Computed values

When amorphous Lu1O1.09N0.27 on 4H-SiC is calculated with dielectric-dependent PBE0 (remark: a learned potential made the glass), the calculated insulator gap is 3.771 eV.

When a-Hf$_{0.7}$Mg$_{0.3}$O$_{1.46}$N$_{0.16}$ in contact with GaN is calculated with dielectric-dependent PBE0 (remark: a learned potential made the glass), the calculated insulator gap is 5.464 eV.

We ran dielectric-dependent PBE0 on a-Al$_{0.8}$Ge$_{0.2}$O$_{1.16}$N$_{0.29}$ in contact with GaN (remark: a learned potential made the glass) and found that its calculated insulator gap is 5.600 eV.

We ran dielectric-dependent PBE0 on a-Si$_{0.6}$Ta$_{0.4}$O$_{1.6}$N$_{0.4}$ in contact with single-layer WS$_2$ (remark: a learned potential made the glass; this method failed its lab check) and found that its calculated insulator gap is 5.468 eV.